r2SCAN gives an extra N atom in amorphous W64B20N16 (in one cell, at the highest saddle of the easiest endless path, with nearby atoms W 1.98, W 2.00, W 2.12 Å away) (remark: a learned potential made the glass) an imaginary vibrational frequency of N in the fixed host (lowest of three modes) of 325 cm⁻¹, a vibrational frequency of N in the fixed host (middle of three modes) of 538 cm⁻¹ and a vibrational frequency of N in the fixed host (highest of three modes) of 653 cm⁻¹. r2SCAN predicts that one additional N atom incorporated in an amorphous Ta₅₀Si₂₀N₃₀ matrix (in one cell, at the highest saddle of the easiest endless path, with nearby atoms Si 1.69, Ta 1.98, Ta 2.05 Å away) (remark: a learned potential made the glass) has an imaginary vibrational frequency of N in the fixed host (lowest of three modes) of 81 cm⁻¹, a vibrational frequency of N in the fixed host (middle of three modes) of 457 cm⁻¹ and a vibrational frequency of N in the fixed host (highest of three modes) of 841 cm⁻¹.